{"formula": "TiTa5Ge3", "sg": "R3", "case": "-0.8% biaxial strain in the (0001) plane", "xc": "PET-OMat-S (machine-learned potential)", "strain energy [meV atom⁻¹]": 1.394, "avg. in-plane stress (+ = tension) [GPa]": -1.416}
{"formula": "rhombohedral In4SnSe8", "sg": "R3m", "case": "under uniaxial strain of -1.5% in the [1-100] direction", "xc": "PET-OMAD-S (machine-learned potential)", "strain energy [meV atom⁻¹]": 0.600, "σ (uniaxial, tension positive) [GPa]": -0.522}
{"formula": "orthorhombic H3GaNF3", "sg": "Aem2", "case": "+1.5% equibiaxial strain in (010)", "xc": "WC", "strain energy [meV atom⁻¹]": 0.996, "avg. in-plane stress (+ = tension) [GPa]": 1.131}
{"formula": "chalcopyrite MgSiN2", "case": "+1.2% equibiaxial strain in (001)", "xc": "DFT (PBEsol)", "strain energy [meV atom⁻¹]": 1.426, "avg. in-plane stress (+ = tension) [GPa]": 1.815}
{"formula": "trigonal Rh3NiGa2", "sg": "P-3m1", "case": "under uniaxial strain of -1% in the [1-100] direction", "xc": "MACE-MPA-0 (machine-learned potential)", "strain energy [meV atom⁻¹]": 0.639, "σ (uniaxial, tension positive) [GPa]": -1.557}
{"formula": "C8H12N4", "sg": "P-1", "case": "+2.4% uniaxial strain along [001], other dimensions held", "xc": "rVV10", "strain energy [meV atom⁻¹]": 0.293, "σ (uniaxial, tension positive) [GPa]": 0.405}
{"formula": "tetragonal Co5Ni4", "sg": "I4/mmm", "case": "under +0.75% shear between [001] and [110]", "xc": "EAM (force field)", "strain energy [meV atom⁻¹]": 0.180, "shear stress σs [GPa]": 0.647}
{"formula": "tetragonal AgNi2VS4", "sg": "P-42m", "case": "+2% equibiaxial strain in (001)", "xc": "MACE-MPA-0 (machine-learned potential)", "strain energy [meV atom⁻¹]": 3.921, "avg. in-plane stress (+ = tension) [GPa]": 1.504}
{"formula": "tetragonal SrRh4P3", "sg": "P4/mmm", "case": "under +3.6% shear between [110] and [001]", "xc": "MACE-MPA-0 (machine-learned potential)", "strain energy [meV atom⁻¹]": 1.269, "shear stress σs [GPa]": 0.698}
{"formula": "monoclinic ordered Ge0.75Si0.25", "sg": "P21/m", "case": "+2% equibiaxial strain in (001)", "xc": "GFN1-xTB (tight binding)", "strain energy [meV atom⁻¹]": 8.042, "avg. in-plane stress (+ = tension) [GPa]": 2.635}
{"formula": "tetragonal Y2Pd3ZnSi4", "sg": "P-4m2", "case": "-1% equibiaxial strain in (001)", "xc": "r2SCAN meta-GGA", "remark": "doubtful", "strain energy [meV atom⁻¹]": 0.388}
{"formula": "tetragonal Cs2InF5", "sg": "P4/mmm", "case": "(001) biaxial strain, ε∥ = +1.5%, ε⊥ = 0", "xc": "GAM", "strain energy [meV atom⁻¹]": 0.732, "avg. in-plane stress (+ = tension) [GPa]": 0.495}
{"formula": "trigonal Au3InBi", "sg": "P3m1", "case": "+3% equibiaxial strain in (0001)", "xc": "DFT (PBEsol)", "remark": "doubtful", "strain energy [meV atom⁻¹]": 14.85}
{"formula": "tetragonal HgAl2Po4", "sg": "I-4", "case": "+3% equibiaxial strain in (001)", "xc": "GAM", "strain energy [meV atom⁻¹]": 4.840, "avg. in-plane stress (+ = tension) [GPa]": 0.663}
{"formula": "monoclinic Co3GaAl2In", "sg": "C2/m", "case": "-3% equibiaxial strain in (001)", "xc": "DFT (PBEsol)", "remark": "doubtful", "strain energy [meV atom⁻¹]": 27.22}
{"formula": "orthorhombic LiMgIr4Sn4", "sg": "Pmm2", "case": "-1.5% equibiaxial strain in (001)", "xc": "DFT (PBEsol)", "remark": "doubtful", "strain energy [meV atom⁻¹]": 4.247}
{"formula": "monoclinic ZrS3", "sg": "P21/m", "case": "under uniaxial strain of -2.25% in the [001] direction", "xc": "r2SCAN+D3(BJ)", "strain energy [meV atom⁻¹]": 1.833, "σ (uniaxial, tension positive) [GPa]": -1.226}
{"formula": "orthorhombic CaCu3PdZn2", "sg": "Fmm2", "case": "+0.8% equibiaxial strain in (001)", "xc": "SevenNet-0 (machine-learned potential)", "strain energy [meV atom⁻¹]": 0.740, "avg. in-plane stress (+ = tension) [GPa]": 0.920}
{"formula": "Cd7STe6", "sg": "R3m", "case": "+1% biaxial strain in the (0001) plane", "xc": "Stillinger-Weber (force field)", "strain energy [meV atom⁻¹]": 1.739, "avg. in-plane stress (+ = tension) [GPa]": 0.861}
{"formula": "cubic Ag", "sg": "Im-3m", "case": "uniaxial ε_[001] = +3.6%, ε⊥ = 0", "xc": "EAM (force field)", "strain energy [meV atom⁻¹]": 6.088, "σ (uniaxial, tension positive) [GPa]": 2.887}
{"formula": "Sc2TiO5", "sg": "Cmcm", "case": "+1.6% biaxial strain in the (001) plane", "xc": "MACE-MPA-0 (machine-learned potential)", "strain energy [meV atom⁻¹]": 6.418, "avg. in-plane stress (+ = tension) [GPa]": 4.881}
{"formula": "hexagonal CrN", "sg": "P63/mmc", "case": "under uniaxial strain of -3% in the [1-100] direction", "xc": "MACE-MPA-0 (machine-learned potential)", "strain energy [meV atom⁻¹]": 6.968, "σ (uniaxial, tension positive) [GPa]": -10.00}
{"formula": "Hf3B2N", "sg": "P-3m1", "case": "+2.4% uniaxial strain along [0001]", "xc": "PET-OMat-S (machine-learned potential)", "strain energy [meV atom⁻¹]": 5.363, "σ (uniaxial, tension positive) [GPa]": 5.406}
{"formula": "hexagonal PtAu5", "sg": "P-62m", "case": "under uniaxial strain of -1% in the [1-100] direction", "xc": "r2SCAN meta-GGA", "remark": "doubtful", "strain energy [meV atom⁻¹]": 0.854}
{"formula": "hexagonal LaAuPb", "sg": "P63mc", "case": "under +1.5% shear between [1-100] and [0001]", "xc": "DFT (PBEsol)", "strain energy [meV atom⁻¹]": 0.804, "shear stress σs [GPa]": 0.652}
{"formula": "cubic BN", "sg": "F-43m", "case": "(111) biaxial strain, ε∥ = +2%, ε⊥ = 0", "xc": "GFN1-xTB (tight binding)", "strain energy [meV atom⁻¹]": 14.92, "avg. in-plane stress (+ = tension) [GPa]": 19.40}
{"formula": "trigonal InGa3Tl4Se8", "sg": "P3m1", "case": "+1% equibiaxial strain in (0001)", "xc": "rev-vdW-DF2", "strain energy [meV atom⁻¹]": 1.124, "avg. in-plane stress (+ = tension) [GPa]": 0.669}
{"formula": "tetragonal AgCuHgGeS4", "sg": "I-4", "case": "under uniaxial strain of -3% in the [100] direction", "xc": "DFT (PBEsol)", "strain energy [meV atom⁻¹]": 2.272, "σ (uniaxial, tension positive) [GPa]": -1.102}
{"formula": "orthorhombic PtNi", "sg": "Pmmn", "case": "under uniaxial strain of +2% in the [001] direction", "xc": "EAM (force field)", "strain energy [meV atom⁻¹]": 1.563, "σ (uniaxial, tension positive) [GPa]": 1.944}
{"formula": "tetragonal Ti2Cr", "sg": "I4/mmm", "case": "+1.5% equibiaxial strain in (001)", "xc": "MACE-MPA-0 (machine-learned potential)", "strain energy [meV atom⁻¹]": 3.934, "avg. in-plane stress (+ = tension) [GPa]": 2.757}
{"formula": "AgBC4N4", "sg": "P-43m", "case": "+1.6% biaxial strain in the (001) plane", "xc": "DFT-LDA", "strain energy [meV atom⁻¹]": 0.192, "avg. in-plane stress (+ = tension) [GPa]": 0.110}
{"formula": "SnS2", "sg": "R-3m", "case": "-2.4% uniaxial strain along [1-100]", "xc": "r2SCAN+D3(BJ)", "strain energy [meV atom⁻¹]": 5.418, "σ (uniaxial, tension positive) [GPa]": -3.090}